Simulation summary

crystal  space group  theory  remark  magnetic moment [μB per atom]
ScSi3N5  No. 61  r2SCAN meta-GGA  -  0.00
Fe2SiO4  No. 122  r2SCAN meta-GGA  -  0.00
Fe2Te3  C2/m  r2SCAN+rVV10  -  0.00
Mg2Ni2H (magnesium nickel hydride)  No. 64  r2SCAN meta-GGA  -  0.00
TaCo2As3 (tantalum cobalt arsenide)  No. 174  r2SCAN+rVV10  the magnetic order is undecided  0.00
Cs2MgTe2 (cesium magnesium telluride)  No. 115  r2SCAN+rVV10  -  0.00
Sc3ZrN (scandium zirconium nitride)  No. 156  r2SCAN meta-GGA  the magnetic order is undecided  0.00
Ti2V9O12 (titanium vanadium oxide)  No. 5  r2SCAN+U  the magnetic order is undecided  0.00
NaBaHgSb (sodium barium mercury antimonide)  No. 129  r2SCAN meta-GGA  -  0.00
In2SbTe5  No. 12  r2SCAN+rVV10  -  0.00
Mo2O5  P4/n  r2SCAN+U  -  0.00
SrCu4O3  Pmmm  r2SCAN meta-GGA  -  0.00
GaBiCaB2O7  No. 35  r2SCAN meta-GGA  -  0.00
PtSeO3  P21/m  r2SCAN+rVV10  -  0.00
YMgCH  No. 62  r2SCAN+rVV10  -  0.00
Cu2RuO5 (copper ruthenium oxide)  No. 14  r2SCAN meta-GGA  the magnetic order is undecided  0.00
Cs4CNBr3  No. 39  r2SCAN meta-GGA  -  0.00
ZrKRb2SeClF4  No. 99  r2SCAN meta-GGA  -  0.00
Re2RuZn2P3 (rhenium ruthenium zinc phosphide)  No. 62  r2SCAN+rVV10  -  0.00
Cu2NiWS5 (copper nickel tungsten sulfide)  No. 143  r2SCAN+rVV10  the magnetic order is undecided  0.06
AcFe5P3 (actinium iron phosphide)  No. 63  r2SCAN meta-GGA  -  1.41
MgInSi (magnesium indium silicide)  No. 14  r2SCAN meta-GGA  -  0.00
In3Te4Br  No. 9  r2SCAN+rVV10  -  0.00
Co13Ni10B6 (cobalt nickel boride)  No. 225  r2SCAN meta-GGA  -  0.80